Calculated properties

Within LDA, O1-NiO₂ (+0.75% equibiaxial strain in (0001)) is found to have a volume per atom of 9.0 Å^3/atom. orthorhombic Ti₄CN₃ (No. 65) (-0.8% equibiaxial strain in (010)) was studied in PBEsol, where its theoretical band-gap energy equals 0.00 eV. SnGe5Si2 (P3m1) (P3m1 order with 20% unlike pairs) was studied in AM05, where its theoretical band-gap energy equals 0.00 eV. Within HSE06@PBE, a 2D sheet of ordered W₀.₅Mo₀.₅O₃ (in-plane uniaxial ε = +1%, ⊥ shortest lattice translation) (remark: doubtful) is found to have a conduction band minimum below the vacuum level of 6.88 eV. hexagonal ordered Ti₂In₀.₅Al₀.₅C (No. 187) (-3% equibiaxial strain in (0001)) was studied in PBEsol, where its (0001) out-of-plane strain equals 1.434 %. trigonal ordered Sn₀.₇₅Si₀.₂₅Se₂ (No. 164) (-1.5% equibiaxial strain in (0001)) was studied in PBE+D3(BJ), where its cell length a equals 3.686 Å, its lattice parameter c equals 24.38 Å, its density equals 5.882 g/cm3, its mean distance to the closest neighbouring atom equals 2.650 Å, its shortest bond length from Se to its first coordination sphere equals 2.540 Å and its longest center-to-vertex distance in the Se coordination polyhedron equals 2.687 Å. trigonal TiSbI (No. 156) (external pressure of 1 GPa) was studied in r²SCAN+rVV10, where its volume per atom equals 27.6 Å^3/atom. cubic TiSiO₄ (No. 216) was studied in PBE, where its volume per atom equals 20.9 Å^3/atom.